Calculated properties

| compound | case | theory | remark | energy change on adsorption of the intact molecule (negative if bound) [eV] |
|---|---|---|---|---|
| methylated amorphous SiO2 (a model of SiOCH), with 2.8 Si-CH3 and 1.4 OH per nm² | methoxo(methyl)bis(methylcyclopentadienyl)hafnium adsorbed, 1.45 nm² cell | optB88-vdW//r²SCAN+rVV10 | not checked against measurements; one patch of a glass that a learned potential made; the slab may have a lower form | -1.32 |
| amorphous Si3N4 with 4.3 NH2 and 4.3 NH per nm² | MoCl5 adsorbed on a full inhibitor layer of 1,2-ethanedithiol (bound by ethanedithiol + NH2* → C2H5S2* + NH3; 3.4 per nm²), less one molecule per cell,, 1.16 nm² cell | optB88-vdW//r²SCAN+rVV10 | not checked against measurements; one patch of a glass that a learned potential made; the reference layer relaxed to a lower form; the slab has a lower form | -1.42 |
| a-Al₂O₃ with an OH site density of 7.2 sites/nm² | butylphosphonic acid adsorbed, simulation cell cross-section 1.11 nm² | ωB97M-V//r²SCAN+rVV10 | not checked against measurements; one patch of a glass that a learned potential made; the slab has a lower form | -2.54 |
| clean ruthenium (0001) surface | bis(cyclopentadienyl)ruthenium adsorbed on a full inhibitor layer of 3-hexyne (bound by hexyne → C6H9* + ½ H2; 3.2 per nm²), simulation cell cross-section 1.57 nm² | rev-vdW-DF2//r²SCAN+rVV10 | not checked against measurements | -0.57 |
| hydroxylated monoclinic ZrO₂(-111) with 4.5 bridging OH nm⁻² | MoO2Cl2 adsorbed on a full inhibitor layer of aniline (bound by aniline + OH* → C6H6N* + H2O; 2.3 per nm²), simulation cell cross-section 1.33 nm² | rev-vdW-DF2//r²SCAN+rVV10 | not checked against measurements | -1.83 |
| a-HfO₂ with an OH site density of 6.7 sites/nm² | (1,3-cyclohexadiene)(p-cymene)ruthenium adsorbed, simulation cell cross-section 1.19 nm² | ωB97M-V//r²SCAN+rVV10 | not checked against measurements; one patch of a glass that a learned potential made | -1.61 |
| clean copper (111) surface | (cyclopentadienyl)tris(dimethylamido)hafnium adsorbed on a full inhibitor layer of acetic acid (bound by AcOH → C2H3O2* + ½ H2; 6.7 per nm²), less one molecule per cell,, simulation cell cross-section 1.48 nm² | optB88-vdW//r²SCAN+rVV10 | not checked against measurements | -0.87 |
| clean tungsten (110) surface | pentanenitrile adsorbed, simulation cell cross-section 1.13 nm² | r²SCAN+rVV10 | - | -4.14 |
| clean (100)-oriented TiN surface | dicarbonyl(methylcyclopentadienyl)(nitrosyl)molybdenum adsorbed on a full inhibitor layer of bis(dimethylamino)dimethylsilane (bound by SiMe2(NMe2)2 → SiC4H12N* + C2H6N*; 1.1 per nm²), less one molecule per cell,, simulation cell cross-section 1.78 nm² | optB88-vdW//r²SCAN+rVV10 | not checked against measurements; its electronic state is in doubt | -2.77 |
| clean p(2×2)-reconstructed Ge(100) surface with asymmetric dimers | SiCl4 adsorbed, simulation cell cross-section 1.28 nm² | HSE06-D3(BJ)//r²SCAN+rVV10 | not checked against measurements | -0.63 |